DFT results

AlH2F (space group P4/mmm) | PET-MAD-S 1.6 (machine-learned potential) | volume 10.2 Å³/atom
SrCaTi2O6 (space group P4/mmm), at the lattice parameters of SrCaZr2O6 | PBE (remark: doubtful) | hole mass (harmonic mean over directions) 1.358 m_e
InBP2 (space group P-4m2), under biaxial strain of +3% in the (001) plane | PBE+D4 | volume 18.2 Å³/atom
NbMnC (space group I-4m2) | PBEsol | energy of formation -0.08 eV/atom